Calculated properties

We ran r2SCAN+rVV10 on monoclinic Cs2Cr2USe6 (C2/m) (600 K) and found that its cubic forces at classical thermal displacements percent of harmonic is 27, its four phonon percent of heat carrying phonons scattering is 14 and its tunnelling percent of conductivity is 19.